Simulation summary

orthorhombic Sn3Si2C3 [Fmm2, orthorhombic]
functional: TM
density of states within about 0.2 eV of the Fermi level: 0.565 states/eV per atom